Calculated properties

alpha-GeTe (R3m) by vdW-DF3-opt2 -> ρ 6.07 g/cm³, decomposition energy (negative if stable) -59 meV atom⁻¹; vs measured: density = 6.14 g/cm³
AcLi2Rh3 (P6/mmm, No. 191) by r2SCAN meta-GGA (remark: the magnetic order is undecided) -> maximum local magnetic moment 0.34 μB, magnetization 0.00 T, spin polarization ratio at the Fermi energy (absolute value) 0.0 %, E(lowest non-FM order) − E(FM) -1 meV per magnetic atom
LuAlO3 (LuAP) (P63/mmc, No. 194) by r2SCAN+rVV10 -> formation energy -3.59 eV atom⁻¹
AlF7GaNa (Imma, No. 74) by r2SCAN meta-GGA -> magnetic moment per atom 0.00 μB per atom
LiAlSe2 (lithium aluminum selenide) (Pna21, No. 33) by r2SCAN meta-GGA -> formation energy -1.26 eV atom⁻¹
Ni2Pd4Pt3V (Pm, No. 6) by r2SCAN meta-GGA -> ρ 13.90 g/cm³, decomposition energy (negative if stable) 47 meV atom⁻¹, atomisation energy per atom 4.93 eV atom⁻¹, N(E_F) 0.88 per eV per atom
C15 LuRh2 (Fd-3m), (100) surface by DFT (PBE) -> specific surface energy 1.79 J/m²
Li4O5Te (P-1, No. 2) by r2SCAN meta-GGA -> formation energy -1.91 eV atom⁻¹
INi4Y4 (P-3m1, No. 164) by r2SCAN+rVV10 -> volume 22.8 Å³/atom
CsScW2O8 (P-3m1) by r2SCAN meta-GGA -> magnetic moment per atom 0.00 μB per atom
ILaSn (P-3m1, No. 164) by r2SCAN+rVV10 -> ρ 5.74 g/cm³, decomposition energy (negative if stable) 142 meV atom⁻¹, atomisation energy per atom 4.20 eV atom⁻¹, N(E_F) 0.37 per eV per atom
Y3Si5/Si junction with Sc-first stacking and 1/3 of plane 1 occupied by Ga at a doping level of 2.5 × 10²⁰/cm³ by r2SCAN -> electron barrier height 0.355 eV, E_F depth into the slab bands 0.00 eV, base-10 logarithm of the contact resistivity to p-type material -8.56 Ω cm²
Be2Al3As3I4 (C2221) by HSE06+D3 -> volume 26.0 Å³/atom
EuF6Fe (R-3, No. 148) by r2SCAN meta-GGA -> maximum local magnetic moment 5.93 μB, magnetization 0.98 T, E(lowest non-FM order) − E(FM) 4 meV per magnetic atom
NbPt5Si (P4/mmm, No. 123) by r2SCAN meta-GGA -> volume 15.6 Å³/atom
LiMgPdSb (F-43m, No. 216) by r2SCAN+rVV10 -> magnetic moment per atom 0.00 μB per atom